Relaxed structures from a DFT study of interstitial He at the perfect screw dislocation in Si (Fd-3m)

They can include metastable forms and reference structures, such as a clean host or a free molecule. Learned potentials proposed many of the starting structures, and made any amorphous part.

The defect in the dipole's cell (HeSi576, charge -2), relaxed in r2SCAN:
577
Lattice="20.3435 -18.8596 1.9249 19.8426 18.8596 -1.9245 0 0 15.3992" pbc="T T T"
Si 28.873 9.841 -0.916
Si 26.631 6.732 -0.678
Si 13.277 8.962 -0.7
Si 26.644 9.082 -0.695
Si 13.275 6.608 -0.633
Si 15.499 9.763 -0.559
Si 24.409 13.01 -0.562
Si 17.755 5.87 -0.464
Si 24.417 5.927 -0.497
Si 19.966 9.036 -0.491
Si 22.187 9.844 -0.52
Si 15.502 12.118 -0.535
Si 22.187 12.202 -0.481
Si 17.718 12.928 -0.458
Si 19.971 6.68 -0.442
Si 17.782 3.516 -0.321
Si 17.701 15.284 -0.343
Si 19.913 16.1 -0.308
Si 19.855 18.452 -0.076
Si 13.569 -0.461 0.048
Si 26.675 -0.373 0.039
Si 15.733 0.359 -0.028
Si 39.069 0.377 -0.027
Si 34.601 3.464 0.036
Si 5.598 0.443 0.076
Si 30.886 3.691 0.127
Si 28.797 0.529 0.342
Si 5.49 2.786 0.35
Si 24.643 -3.509 0.402
Si 13.509 -2.818 0.362
Si 26.863 -2.7 0.545
Si 11.322 -3.7 0.65
Si 7.721 3.507 0.605
Si 11.304 -6.019 0.728
Si 7.71 5.882 0.699
Si 29.136 -6.672 0.833
Si 9.925 6.651 1.041
Si 29.933 6.849 1.017
Si 9.921 9.015 0.962
Si 29.973 9.163 1.011
Si 9.047 -6.666 1.063
Si 31.349 -5.897 1.164
Si 31.332 -3.519 1.246
Si 12.155 9.763 1.178
Si 12.203 2.674 1.337
Si 14.404 5.84 1.337
Si 27.71 6.038 1.263
Si 25.533 9.859 1.274
Si 25.54 12.221 1.32
Si 6.765 -2.664 1.384
Si 27.54 3.714 1.399
Si 16.627 6.637 1.436
Si 23.306 6.71 1.436
Si 16.623 8.992 1.38
Si 23.308 9.067 1.393
Si 18.841 9.801 1.431
Si 14.368 12.927 1.359
Si 4.547 -3.488 1.501
Si 33.56 -2.781 1.456
Si 14.422 3.483 1.486
Si 21.089 5.901 1.494
Si 18.838 12.157 1.462
Si 21.056 12.964 1.463
Si 10.288 -0.554 1.603
Si 18.903 2.729 1.638
Si 25.417 2.791 1.61
Si 21.11 3.544 1.63
Si 21.033 15.318 1.589
Si 33.444 -0.425 1.697
He 32.927 2.184 1.748
Si 35.681 0.359 1.827
Si 23.319 -0.394 1.93
Si 2.201 0.414 1.891
Si 12.407 0.351 1.883
Si 18.985 0.38 1.908
Si 25.479 0.428 1.865
Si 16.78 -0.437 1.954
Si 6.681 -0.338 2.021
Si 19.191 -16.129 2.136
Si 35.582 2.712 2.064
Si 21.392 -15.308 2.184
Si 21.273 -3.549 2.214
Si 16.835 -2.788 2.189
Si 21.352 -12.954 2.322
Si 19.087 -6.708 2.34
Si 14.624 -3.591 2.293
Si 23.482 -2.734 2.263
Si 4.369 3.574 2.277
Si 14.659 -13.052 2.428
Si 16.882 -12.233 2.355
Si 23.568 -12.149 2.403
Si 16.873 -9.872 2.419
Si 23.566 -9.792 2.44
Si 19.095 -9.064 2.377
Si 14.635 -5.943 2.423
Si 21.305 -5.902 2.352
Si 25.787 -6.632 2.515
Si 10.158 -2.775 2.518
Si 12.398 -9.075 2.638
Si 25.785 -8.986 2.577
Si 12.418 -6.729 2.642
Si 28.029 -3.496 2.584
Si 8.822 2.864 2.648
Si 30.855 3.755 2.599
Si 28.022 -5.864 2.701
Si 8.715 0.557 2.928
Si 28.776 0.6 2.864
Si 31.067 6.049 2.87
Si 11.057 5.847 3.032
Si 28.857 9.899 2.99
Si 32.499 -6.743 3.087
Si 7.928 -5.857 3.061
Si 7.946 -3.49 3.166
Si 30.235 -2.762 3.202
Si 28.742 2.917 3.211
Si 11.068 3.481 3.175
Si 13.28 6.634 3.221
Si 26.618 6.752 3.233
Si 13.272 8.996 3.151
Si 26.636 9.106 3.197
Si 15.499 9.78 3.279
Si 22.185 9.837 3.33
Si 15.493 12.138 3.292
Si 24.406 12.999 3.28
Si 34.694 -3.567 3.386
Si 17.751 5.859 3.385
Si 24.404 5.944 3.375
Si 19.967 6.673 3.408
Si 19.965 9.029 3.357
Si 22.185 12.193 3.366
Si 17.713 12.94 3.385
Si 36.914 -2.778 3.507
Si 3.4 -2.722 3.479
Si 15.559 2.693 3.469
Si 17.774 3.505 3.529
Si 24.374 3.59 3.535
Si 17.694 15.297 3.494
Si 19.908 16.105 3.537
Si 22.188 2.764 3.6
Si 36.862 -0.422 3.713
Si 26.745 -0.331 3.741
Si 3.25 -0.381 3.804
Si 15.608 0.352 3.831
Si 22.279 0.412 3.846
Si 32.452 0.381 3.773
Si 39.074 0.384 3.79
Si 19.838 18.456 3.783
Si 13.383 -0.465 3.93
Si 20.092 -0.41 3.865
Si 5.414 0.434 3.891
Si 17.985 -15.348 4.049
Si 22.505 -16.096 4.084
Si 17.95 -3.576 4.129
Si 20.16 -2.761 4.111
Si 30.358 -0.546 4.138
Si 34.464 3.493 4.107
Si 24.631 -3.49 4.248
Si 13.496 -2.807 4.213
Si 5.486 2.793 4.197
Si 18.003 -12.995 4.256
Si 24.689 -12.933 4.33
Si 20.225 -12.186 4.254
Si 20.218 -9.828 4.303
Si 22.441 -9.022 4.349
Si 15.755 -6.731 4.334
Si 22.436 -6.663 4.301
Si 17.973 -5.93 4.258
Si 32.204 2.738 4.257
Si 13.512 -12.248 4.429
Si 15.753 -9.088 4.359
Si 24.659 -5.853 4.397
Si 26.849 -2.662 4.367
Si 26.911 -12.153 4.502
Si 13.532 -9.891 4.501
Si 26.909 -9.798 4.517
Si 11.264 -3.522 4.468
Si 7.668 3.681 4.488
Si 11.265 -5.894 4.57
Si 7.671 6 4.563
Si 29.142 -6.686 4.686
Si 29.137 -9.045 4.759
Si 9.926 9.023 4.812
Si 9.922 6.665 4.885
Si 29.966 6.755 4.85
Si 29.995 9.095 4.856
Si 9.036 -6.615 4.953
Si 31.393 -6.016 4.999
Si 31.403 -3.694 5.064
Si 27.763 5.925 5.113
Si 12.155 9.775 5.053
Si 25.513 9.889 5.138
Si 6.777 -2.701 5.208
Si 12.214 2.643 5.217
Si 27.726 3.55 5.248
Si 14.404 5.828 5.184
Si 16.623 8.991 5.218
Si 25.522 12.24 5.183
Si 14.381 12.907 5.211
Si 4.555 -3.505 5.339
Si 33.585 -2.791 5.32
Si 14.431 3.466 5.341
Si 16.627 6.634 5.282
Si 23.294 6.719 5.301
Si 23.297 9.075 5.253
Si 18.844 9.802 5.277
Si 18.842 12.159 5.302
Si 21.062 12.968 5.309
Si 8.699 0.529 5.447
Si 25.519 2.794 5.448
Si 21.081 5.906 5.352
Si 21.045 15.325 5.428
Si 18.887 2.731 5.499
Si 21.089 3.552 5.502
Si 33.648 -0.421 5.605
Si 6.58 -0.375 5.726
Si 18.963 0.38 5.739
Si 25.668 0.447 5.69
Si 35.823 0.365 5.698
Si 16.774 -0.441 5.76
Si 23.448 -0.377 5.776
Si 2.203 0.412 5.78
Si 12.308 0.32 5.878
Si 19.13 -16.125 5.95
Si 21.355 -15.317 6.009
Si 16.828 -2.79 6.031
Si 35.638 2.707 5.978
Si 14.619 -3.599 6.138
Si 21.286 -3.535 6.069
Si 23.501 -2.719 6.122
Si 4.363 3.571 6.117
Si 21.35 -12.962 6.166
Si 16.871 -12.218 6.205
Si 19.095 -9.056 6.229
Si 19.092 -6.7 6.192
Si 21.311 -5.891 6.204
Si 14.645 -13.016 6.306
Si 23.57 -12.159 6.251
Si 16.872 -9.86 6.27
Si 23.563 -9.803 6.287
Si 14.635 -5.952 6.265
Si 25.79 -9.019 6.419
Si 12.411 -6.729 6.444
Si 25.784 -6.657 6.358
Si 28.003 -3.502 6.405
Si 8.831 2.75 6.355
Si 31.105 3.493 6.438
Si 12.402 -9.086 6.459
Si 28.008 -5.87 6.542
Si 10.164 -2.881 6.514
Si 31.127 5.862 6.644
Si 30.358 -0.572 6.656
Si 10.273 -0.575 6.783
Si 28.876 9.847 6.831
Si 7.907 -5.838 6.942
Si 30.254 -2.884 6.913
Si 11.041 5.842 6.874
Si 32.499 -6.73 6.981
Si 11.035 3.476 6.996
Si 26.634 6.744 7.038
Si 13.278 8.962 6.995
Si 26.643 9.092 7.019
Si 7.912 -3.48 7.061
Si 28.904 2.779 7.14
Si 13.275 6.608 7.064
Si 15.502 9.757 7.124
Si 15.509 12.109 7.135
Si 24.405 13.014 7.147
Si 34.716 -3.6 7.231
Si 17.754 5.873 7.239
Si 24.422 5.935 7.216
Si 19.963 9.04 7.212
Si 22.184 9.848 7.19
Si 22.182 12.205 7.223
Si 17.723 12.925 7.232
Si 3.419 -2.722 7.319
Si 15.572 2.7 7.332
Si 19.97 6.683 7.267
Si 17.713 15.279 7.339
Si 36.927 -2.79 7.363
Si 22.224 2.766 7.44
Si 17.779 3.519 7.392
Si 24.432 3.58 7.372
Si 19.923 16.097 7.38
Si 32.408 0.328 7.509
Si 36.891 -0.439 7.603
Si 19.874 18.448 7.605
Si 3.381 -0.378 7.657
Si 20.077 -0.408 7.694
Si 26.661 -0.369 7.725
Si 15.734 0.359 7.676
Si 22.282 0.412 7.655
Si 39.08 0.381 7.658
Si 13.57 -0.461 7.751
Si 5.606 0.437 7.77
Si 22.494 -16.093 7.916
Si 18.02 -15.34 7.914
Si 17.944 -3.571 7.977
Si 20.155 -2.758 7.958
Si 28.781 0.542 7.998
Si 5.498 2.782 8.036
Si 34.531 3.469 7.994
Si 18.006 -12.988 8.101
Si 20.226 -12.183 8.098
Si 17.968 -5.926 8.109
Si 24.643 -3.507 8.1
Si 13.511 -2.818 8.065
Si 24.69 -12.934 8.186
Si 20.22 -9.827 8.15
Si 15.751 -9.088 8.214
Si 22.441 -9.023 8.196
Si 15.749 -6.731 8.186
Si 22.437 -6.666 8.15
Si 24.66 -5.866 8.242
Si 26.864 -2.696 8.242
Si 32.315 2.643 8.224
Si 13.517 -12.233 8.289
Si 7.726 3.505 8.296
Si 26.905 -12.135 8.398
Si 13.522 -9.868 8.358
Si 26.906 -9.784 8.392
Si 11.307 -6.02 8.433
Si 11.324 -3.7 8.352
Si 7.711 5.88 8.396
Si 29.14 -6.676 8.53
Si 29.141 -9.039 8.61
Si 9.925 6.648 8.739
Si 30.026 6.647 8.665
Si 9.92 9.01 8.661
Si 30.027 9.017 8.687
Si 9.051 -6.66 8.795
Si 31.357 -5.912 8.863
Si 31.358 -3.539 8.947
Si 27.763 6.006 8.941
Si 12.155 9.753 8.878
Si 12.199 2.674 9.038
Si 27.785 3.688 9.046
Si 14.401 5.842 9.037
Si 25.537 9.858 8.986
Si 25.54 12.222 9.028
Si 14.392 12.865 9.048
Si 6.763 -2.663 9.096
Si 16.623 6.643 9.135
Si 23.315 6.71 9.149
Si 16.617 8.998 9.077
Si 23.31 9.068 9.101
Si 18.836 9.805 9.132
Si 4.543 -3.484 9.205
Si 33.605 -2.847 9.161
Si 14.415 3.484 9.188
Si 21.096 5.902 9.202
Si 18.833 12.159 9.162
Si 21.05 12.968 9.166
Si 10.285 -0.553 9.305
Si 18.911 2.731 9.35
Si 25.586 2.796 9.288
Si 21.028 15.321 9.29
Si 33.531 -0.512 9.4
Si 21.124 3.546 9.35
Si 35.744 0.34 9.531
Si 23.338 -0.384 9.633
Si 2.216 0.414 9.579
Si 12.405 0.351 9.584
Si 18.987 0.381 9.614
Si 25.505 0.435 9.569
Si 16.781 -0.438 9.657
Si 6.678 -0.337 9.728
Si 19.188 -16.123 9.79
Si 35.762 2.694 9.797
Si 21.392 -15.305 9.852
Si 21.281 -3.543 9.914
Si 16.835 -2.79 9.891
Si 21.348 -12.952 10.014
Si 19.091 -6.705 10.04
Si 14.624 -3.598 9.995
Si 23.491 -2.726 9.963
Si 4.383 3.574 9.959
Si 16.881 -12.225 10.059
Si 23.566 -12.149 10.098
Si 16.875 -9.866 10.121
Si 23.565 -9.792 10.136
Si 19.097 -9.06 10.078
Si 14.636 -5.952 10.125
Si 21.309 -5.897 10.052
Si 14.657 -13.031 10.155
Si 25.79 -6.632 10.212
Si 10.156 -2.775 10.219
Si 12.413 -9.095 10.339
Si 25.785 -8.987 10.274
Si 12.419 -6.745 10.342
Si 28.041 -3.5 10.277
Si 8.816 2.864 10.348
Si 28.026 -5.868 10.397
Si 31.226 3.442 10.421
Si 28.81 0.561 10.518
Si 31.174 5.813 10.528
Si 8.712 0.559 10.632
Si 11.055 5.846 10.732
Si 28.905 9.795 10.675
Si 32.504 -6.757 10.788
Si 7.933 -5.862 10.782
Si 7.947 -3.491 10.879
Si 30.258 -2.78 10.892
Si 28.957 2.854 10.892
Si 11.062 3.481 10.874
Si 13.277 6.633 10.922
Si 26.666 6.713 10.923
Si 13.27 8.994 10.855
Si 26.661 9.071 10.889
Si 15.498 9.771 10.988
Si 22.18 9.84 11.031
Si 15.496 12.124 11.009
Si 24.402 13.002 10.982
Si 34.747 -3.657 11.063
Si 17.746 5.864 11.085
Si 24.441 5.927 11.07
Si 19.964 6.676 11.108
Si 19.96 9.032 11.058
Si 22.18 12.197 11.068
Si 17.713 12.932 11.093
Si 36.944 -2.809 11.201
Si 3.394 -2.718 11.182
Si 15.552 2.691 11.168
Si 17.765 3.508 11.227
Si 24.484 3.572 11.218
Si 17.697 15.287 11.208
Si 19.908 16.102 11.246
Si 22.261 2.764 11.293
Si 36.922 -0.456 11.404
Si 26.777 -0.343 11.433
Si 32.591 0.237 11.437
Si 3.245 -0.377 11.506
Si 15.604 0.35 11.531
Si 22.295 0.413 11.549
Si 39.121 0.371 11.481
Si 19.843 18.452 11.498
Si 13.38 -0.469 11.629
Si 20.103 -0.406 11.566
Si 5.409 0.439 11.594
Si 18.109 -15.342 11.749
Si 22.526 -16.095 11.751
Si 17.955 -3.575 11.829
Si 20.166 -2.758 11.811
Si 30.418 -0.554 11.783
Si 34.721 3.48 11.77
Si 24.64 -3.491 11.945
Si 13.493 -2.813 11.913
Si 5.477 2.796 11.897
Si 18.015 -12.991 11.957
Si 24.69 -12.933 12.024
Si 20.233 -12.179 11.954
Si 20.224 -9.823 12.003
Si 22.446 -9.018 12.048
Si 15.759 -6.735 12.037
Si 22.441 -6.66 11.999
Si 17.976 -5.929 11.959
Si 13.543 -12.251 12.146
Si 15.76 -9.092 12.067
Si 24.663 -5.853 12.095
Si 26.861 -2.671 12.062
Si 32.626 2.515 12.071
Si 26.911 -12.154 12.199
Si 13.54 -9.896 12.215
Si 26.908 -9.801 12.214
Si 11.26 -3.531 12.166
Si 7.662 3.682 12.188
Si 11.267 -5.907 12.267
Si 7.669 6 12.263
Si 29.14 -6.695 12.385
Si 29.136 -9.051 12.458
Si 9.924 9.021 12.514
Si 9.058 -6.686 12.643
Si 30.043 6.566 12.569
Si 9.92 6.664 12.586
Si 30.034 8.963 12.551
Si 31.391 -6.034 12.699
Si 31.407 -3.717 12.762
Si 27.798 5.88 12.815
Si 12.152 9.773 12.758
Si 25.522 9.875 12.821
Si 6.77 -2.691 12.908
Si 12.208 2.643 12.916
Si 14.401 5.828 12.885
Si 16.62 8.994 12.93
Si 23.303 9.067 12.942
Si 25.527 12.229 12.872
Si 14.381 12.888 12.937
Si 4.55 -3.501 13.042
Si 33.64 -2.944 12.99
Si 14.425 3.466 13.04
Si 27.88 3.513 12.954
Si 21.086 5.903 13.042
Si 16.623 6.636 12.986
Si 23.303 6.71 12.984
Si 18.84 9.802 12.981
Si 18.838 12.159 13.011
Si 21.058 12.97 13.013
Si 21.04 15.326 13.138
Si 33.761 -0.633 13.231
Si 8.695 0.532 13.151
Si 18.892 2.729 13.181
Si 25.625 2.78 13.15
Si 21.1 3.548 13.172
Si 6.573 -0.367 13.43
Si 35.878 0.326 13.372
Si 18.962 0.378 13.434
Si 25.702 0.434 13.39
Si 16.773 -0.443 13.457
Si 23.469 -0.377 13.475
Si 2.204 0.412 13.489
Si 19.25 -16.134 13.629
Si 12.305 0.319 13.576
Si 35.884 2.693 13.609
Si 21.436 -15.313 13.697
Si 16.826 -2.793 13.73
Si 14.617 -3.605 13.838
Si 21.293 -3.534 13.767
Si 23.511 -2.72 13.82
Si 4.367 3.574 13.829
Si 21.364 -12.959 13.863
Si 16.885 -12.218 13.919
Si 23.579 -12.154 13.948
Si 19.102 -9.054 13.931
Si 19.096 -6.698 13.893
Si 21.316 -5.889 13.903
Si 14.665 -13.037 14.022
Si 16.881 -9.861 13.977
Si 23.568 -9.799 13.986
Si 14.632 -5.96 13.965
Si 25.794 -9.019 14.119
Si 12.406 -6.739 14.144
Si 25.785 -6.657 14.057
Si 28.002 -3.506 14.101
Si 8.824 2.752 14.058
Si 12.4 -9.098 14.159
Si 28.008 -5.872 14.24
Si 10.164 -2.883 14.21
Si 30.352 -0.566 14.302
Si 10.271 -0.577 14.48
Si 32.587 2.502 14.508
Si 7.911 -5.853 14.612
Si 30.248 -2.873 14.597
Si 11.04 5.842 14.575
Si 31.096 5.885 14.572
Si 32.494 -6.732 14.689
Si 7.914 -3.49 14.744
Si 11.031 3.476 14.697
Si 34.715 -3.624 14.966
Si 3.415 -2.72 15.024
Si 32.486 0.201 14.991
Si 15.573 2.699 15.025
Si 28.778 2.801 15.047
Si 24.416 3.57 15.026
Si 36.92 -2.798 15.076
Si 22.21 2.76 15.109
Si 36.879 -0.446 15.319
Si 22.28 0.407 15.344
Si 3.375 -0.376 15.367
Si 20.074 -0.412 15.387
Si 22.503 -16.094 15.637
Si 18.194 -15.336 15.589
Si 17.943 -3.573 15.675
Si 20.154 -2.761 15.654
Si 18.036 -12.99 15.802
Si 20.246 -12.175 15.799
Si 17.966 -5.93 15.808
Si 24.691 -12.931 15.888
Si 20.23 -9.823 15.852
Si 15.745 -9.094 15.917
Si 22.449 -9.02 15.896
Si 15.746 -6.735 15.887
Si 22.44 -6.665 15.85
Si 24.661 -5.866 15.943
Si 13.489 -12.243 16.011
Si 26.906 -12.133 16.1
Si 13.51 -9.873 16.06
Si 26.907 -9.782 16.093
Si 29.141 -9.036 16.311
